With ωB97X-D3(BJ), we obtain for gaseous SeOBr2 (name: dibromooxoselenium) a Se–O interatomic distance of 1.593 Å, a central atom–ligand distance d(Se–Br) of 2.342 Å, an angle Br-Se-Br of 97 ° and an angle between the Se–Br and Se–O bonds of 106 °.
With PBE0-D3(BJ), we obtain for gaseous Se(OH)2 a Se-O bond distance, center to ligand of 1.783 Å, a q_IAO of the central Se of 0.67 e and a net atomic charge of the central selenium atom by Bader partitioning of 0.97 e.
With ωB97X-D3(BJ), we obtain for gaseous Se(OH) (name: hydroxoselenium) a Se–O interatomic distance of 1.773 Å.
With ωB97X-D3(BJ), we obtain for gaseous SeO3⁻ (doublet, anion of: selenium trioxide) a central atom–ligand distance d(Se–O) of 1.641 Å and an angle O-Se-O of 113 °.
With ωB97X-D3(BJ), we obtain for gaseous SeO2⁻ (doublet, anion of: selenium dioxide) a central atom–ligand distance d(Se–O) of 1.663 Å and an angle O-Se-O of 112 °.